[r²SCAN+rVV10] zinc-blende CdTe [F-43m], interstitial Ru: net atomic charge of Ru from Bader analysis, defect charge state +1 = 0.17 e, net atomic charge of Ru from Bader analysis, defect charge state 0 = -0.07 e
[HSE06] HZO [Pc], magnesium substituting for hafnium next to an oxygen vacancy defect, polar orthorhombic phase, Hf and Zr in alternate (001) planes, charge +1, spin 1/2, on the O site with 2 Hf and 1 Zr at a mean 2.11 Å, about C1 symmetry, nucleus: Mg with 6 O at 2.06 to 2.31 Å, part of the defect, 2.21 Å from the atom with the most spin (remark: this charge is never the stable one; the isotropic part lacks core polarization): smallest-magnitude principal value of the ²⁵Mg hyperfine tensor = 1.14 MHz, ²⁵Mg HFC principal component A_ii (middle in magnitude) = 1.96 MHz, ²⁵Mg HFC principal component A_ii (largest in magnitude) = 2.01 MHz
[r²SCAN on r²SCAN+rVV10 geometries] bare GaN(10-10), Cl atom (bonded to Cl, and to Ga of the surface) of intact adsorbed Cl2, coverage 1.01 per nm² (remark: at best metastable, as a reacted form is lower): net Bader charge of the chlorine atom in the ground state = -0.09 e
[ωB97X-D3(BJ)] the gas-phase silylation Ni(EtCp)2 + SiH4 → Ni(EtCp)(SiH3) + EtCpH, EtCpH: 1-ethylcyclopentadiene: distance between the newly bonded Ni and Si atoms in the first product = 2.32 Å, Mayer bond order of the new Ni-Si bond in the first product = 0.93, Hirshfeld charge of Ni in the first product = 0.19 e, r(H–C) for the bond formed in the second product = 1.11 Å, MBO(H–C) for the new bond in the second product = 0.92
[ωB97M-V/SMD//B3LYP-D4] second intermediate of Ge–O bond scission in Ge(OGeH3)(OH)2–OGeH3 (GeO2 cluster model) by aqueous HF together with H3O⁺, 3 further explicit waters, etchant at 1 mol/L, its parts already together, associative path; at this point: adduct: Ge(central)–O(leaving) Wiberg index = 0.44, IAO-derived charge of the germanium center = 1.76 e, IAO charge on the leaving O = -0.78 e, Wiberg index of the Ge–F bond just formed = 0.47
[HISS] β-Si3N4 [P63/m], Hf on Si's site next to interstitial O, net spin 1 μB at charge -1 and 0 μB at charge -2, in a metastable form at charge -2 (remark: one charge is never the lowest (negative U); this method missed its lab check): E(-1/-2) - E_VBM = 2.77 eV, E_CBM - E(-1/-2) = 3.85 eV
[ωB97M-V//ωB97X-D3(BJ)] gaseous CuCp(NCMe), name: (acetonitrile)(cyclopentadienyl)copper (remark: not checked against measurements; the ion may have a lower form): adiabatic electron affinity (rearranged anion) = 0.17 eV
[r²SCAN+rVV10] (101)-oriented alpha-cristobalite SiO2 with 4.9 Q3 Si-OH surface sites per nm², band of the torsion of OH bonded to Si (mixed with the bend of OH bonded to Si; the higher in wavenumber of 2 such; one mode per cell) at the reacting site after the step Hf-O-H* + SiH(NMe2)3 → Hf-O-SiH(NMe2)2* + HNMe2 (earlier: HfCl4 binds at O-H and loses Cl as HCl, then H2O replaces the grafted group's Cl with OH, releasing HCl (three times)), computational cell 1.6 nm² in area (remark: the product may have lower forms): share of the assigned vibration in the band = 51 %
[HSE06] ZB gallium arsenide, tellurium substituting for arsenic next to a gallium vacancy defect, charge -1, spin 1/2, about Cs symmetry, nucleus: Ga with 4 As at 2.45 to 2.48 Å, 2.45 Å from the atom with the most spin, mean of 2 alike (remark: sensitive to the k-mesh; the isotropic part lacks core polarization): gallium-69 hyperfine parameter along the principal axis of weakest coupling = -27.4 MHz, ⁶⁹Ga principal hyperfine coupling constant (second largest in magnitude) = -43.9 MHz, gallium-69 hyperfine parameter along the principal axis of strongest coupling = -47.5 MHz
[ωB97M-V/SMD//B3LYP-D4 with no outer waters] [Cu(NH3)(H2O)5]³⁺(aq), octahedrally coordinated, triplet spin state: ε_HOMO = -12.530 eV, LUMO energy (may be a diffuse state) = -3.921 eV, ΔG_solv (implicit solvent) = -1995.1 kJ mol⁻¹, total dipole moment (COM origin) = 3.76 D
[HSE06-D3(BJ)//r²SCAN+rVV10 with a ωB97M-V cluster correction] Si(111) surface with F termination, reaction H(g) + F* → HF(g) (abstraction by a radical) at a surface Si atom, slab model with a 1.15 nm² lateral cell (remark: r2SCAN+rVV10 missed its lab check on barriers): barrier height referenced to the adsorbed state = 1.10 eV, transition-state energy relative to the separated reactants = 1.12 eV, reverse reaction barrier relative to the adsorbed product state = 1.58 eV, overall activation energy, largest rise from any state to a later one, with desorption included = 1.12 eV
[HSE06] o-hafnium oxide [Pca2_1], carbon substituting for oxygen next to silicon substituting for hafnium, charge +1, spin 1/2, on the O site with 4 Hf at a mean 2.18 Å, about C1 symmetry, nucleus: Hf with 6 O at 1.99 to 2.28 Å and 1 C at 2.35 Å, 2.35 Å from the atom with the most spin (remark: the electron may be partly the host's own; the isotropic part lacks core polarization): ¹⁷⁷Hf isotropic hyperfine parameter a_iso = -9.78 MHz, dipolar ¹⁷⁷Hf hyperfine coupling constant T (A∥ = a_iso + 2T) = -0.76 MHz
[r²SCAN+rVV10 on rev-vdW-DF2 geometries] bare TiC(100), ordered monolayer of the thiol C12H26S (R-SH → RS* + ½ H2, R = dodecyl), 3.57 molecules per nm², 1 per cell (remark: this kind of calculation missed its lab check; such changes were mostly too negative): ΔΦ = -1.88 eV
[LC-ωPBE-D3(BJ)/SMD//B3LYP-D4] aqueous cleavage of the Si-H bond of SiH3-H by F⁻ with NH4⁺, microsolvated by 3 additional H2O, c(preassociated etchant) = 1 mol/L, associative path (remark: this method missed its lab check; the change with temperature is unreliable): log10 of the Eyring rate constant per bond (s⁻¹) at 80 °C and 1 M preassociated etchant = -1.8
[LAK on r²SCAN geometries] amorphous In-Zn-O with In:Zn = 1:2, In atom (bonded to 5 O at 2.02 to 2.26 Å), quenched, defect-free, sample ID 5 (remark: such values missed their lab check, which had only other elements; a learned potential made the glass; the sign means little, as η is near 1): ¹¹⁵In quadrupolar coupling constant C_Q = 248 MHz
[rev-vdW-DF2] reaction ZrCp2Cl2(g) + 2 SiH4(g) → ZrSi2(s) + 2 CpH(g) + 2 H2(g) + 2 HCl(g) (remark: this method missed its lab check, putting depositions too far uphill): electronic energy of reaction = 3.02 eV, Gibbs reaction energy at 200 °C, all gases at 1 bar each = 1.10 eV, Gibbs reaction energy at 300 °C, all gases at 1 bar each = 0.71 eV, Gibbs reaction energy at 400 °C, all gases at 1 bar each = 0.32 eV
[PBEsol ΔSCF on r²SCAN+rVV10 geometries] (-111)-oriented monoclinic ZrO2 after surface hydroxylation (4.5 × 10¹⁴ OH/cm² in bridging sites), O atom (in C6H17HfN2O; bonded to H and Hf, and to Zr of the surface) of the adsorbed product of the step O-Hf(NEtMe)3* + H2O → O-Hf(NEtMe)2(OH)* + HNEtMe (earlier: Hf(NEtMe)4 binds at O-H and loses NEtMe as HNEtMe), adsorbate coverage of 0.75 per nm² (remark: its lab check passed, but had no case like this; the product may have lower forms): O 1s core-level binding energy (CLBE, from the surface's pre-adsorption vacuum level, aligned to one measured peak) = 536.78 eV, O 1s CLS relative to the substrate component = 1.95 eV
[LAK ΔSCF on r²SCAN geometries] amorphous Ga-Zn oxide (Ga:Zn = 2:1), Ga atom (neighbours O at 1.80, 1.81, 1.86 and 1.89 Å; nearest metal Ga at 2.96 Å), defect-free, quenched sample 4 (remark: not checked against measurements; a learned potential made the glass): core-electron binding energy shift ΔCEBE of Ga 2p from the Ga mean in the defect-free film = -0.04 eV
[r2SCAN] AlN [P63mc], cleavage on the (0001) plane, wurtzite structure, cut between atomic planes 1.90 Å apart, with Al outermost on one side and N on the other: tensile stress across the cleavage plane when rigidly opened by 1.4 Å = 34.2 GPa, tensile stress across the cleavage plane when rigidly opened by 1.9 Å = 16.1 GPa, tensile stress across the cleavage plane when rigidly opened by 2.6 Å = 3.93 GPa, tensile stress across the cleavage plane when rigidly opened by 3.6 Å = 0.74 GPa
[HSE06] 4H-SiC [P63mc], Be on Si's site next to vanadium (V, which isn't a vacancy) on Si's site, in its lowest form at each charge (remark: not checked against measurements): CTL (-1/-2) referenced to the valence band edge, cell volume changed hydrostatically by -1.5% = 2.029 eV, CTL (-1/-2) referenced to the valence band edge, cell volume changed hydrostatically by +1.5% = 1.936 eV, thermodynamic transition level ε(-1/-2) relative to the valence band maximum under -2% biaxial strain in the (001) plane = 2.048 eV, thermodynamic transition level ε(-1/-2) relative to the valence band maximum under +2% biaxial strain in the (001) plane = 1.752 eV, thermodynamic transition level (-1/-2) relative to the valence band maximum, uniaxial stress along [100] giving -1% strain, energetically preferred orientation = 1.950 eV, thermodynamic transition level (-1/-2) relative to the valence band maximum, uniaxial stress along [100] giving +1% strain, energetically preferred orientation = 1.932 eV
[r²SCAN+rVV10//rev-vdW-DF2] dissociation of adsorbed IrF6 into adsorbed IrF5 and F on Al-precovered Ir(211) (3.7 Al atoms per nm²), slab area 1.09 × 10⁻¹⁴ cm² per cell (remark: the same calculation in rev-vdW-DF2 missed its lab check on clean surfaces' barriers; the surface itself rearranges; it may split as it lands): activation energy from the adsorbed reactant = 0.05 eV
[ωB97M-V//ωB97X-D3(BJ)] gas-phase protolysis Ru(C2H5)Cp(CO)2 + CH3SH → Ru(CH3S)Cp(CO)2 + C2H6 (remark: this method missed its lab check on activation energies): singlet TS enthalpy relative to isolated reactants (T = 298 K) = 183.7 kJ mol⁻¹
[r²SCAN+rVV10] a-InGaZnO4 terminated by OH at an areal density of 6.9 nm⁻², band of the antisymmetric Mo-O stretch of O bonded to Mo (one mode per cell) at the reacting site before the step O-MoO2Cl* + H2O → O-MoO2(OH)* + HCl (earlier: MoO2Cl2 binds at O-H and loses Cl as HCl), computational cell 1.2 nm² in area (remark: not checked against measurements; one small patch, and a learned potential made the glass): infrared intensity per cell for polarization perpendicular to the surface = 38 km/mol
[HSE06 on r²SCAN geometries] amorphous In-Ga-Zn-O (In:Ga:Zn = 4:1:1), In atom (bonded to 6 O; 3.11 Å from the defect) at interstitial H (charge -1; as a hydroxyl; nearest metals Zn at 2.4 Å, In at 2.5 Å, Zn at 2.7 Å, In at 2.8 Å and In at 3.0 Å) (remark: such values missed their lab check, which had only other elements; a learned potential made the glass; it may ionize in a larger cell; metals trap two of the electrons, and in HSE06 such forms are almost never as stable as charge +1): ¹¹⁵In quadrupolar coupling constant C_Q = -216 MHz